zinc-blende CdTe, Bi substitutional on Te (Bi_{Te}) by r²SCAN+rVV10 -> Bader charge on Bi for defect charge state q = -1 -0.46 e